Computed values

Hf3N4Nb (P-6m2, hexagonal); PBEsol+DMFT; maximum long-time d-shell magnetic moment in the paramagnetic phase: 0.069 Bohr magnetons; maximum instantaneous local moment of a d shell: 1.579 Bohr magnetons; quasiparticle mass enhancement: 1.016